Within r²SCAN, an ordered substitutional alloy with Sc occupying 1/6 of the Ga sites in GaN [No. 186] (wurtzite structure, neutral Ga5ScN6 cell of symmetry P31m, in tension along [0001], other stresses relaxed) is found to have a distance between the Ga-N neighbours that the load stretches most (at 12.5% tensile strain) of 2.218 Å, a distance between the Ga-N neighbours that the load stretches most (at 13.9% tensile strain) of 2.297 Å, a distance between the Ga-N neighbours that the load stretches most (at 14.5% tensile strain) of 2.338 Å, a distance between the Ga-N neighbours that the load stretches most (at 15% tensile strain) of 2.380 Å, a distance between the Ga-N neighbours that the load stretches most (at 15.3% tensile strain) of 2.395 Å and a distance between the Ga-N neighbours that the load stretches most (at 15.6% tensile strain) of 2.424 Å.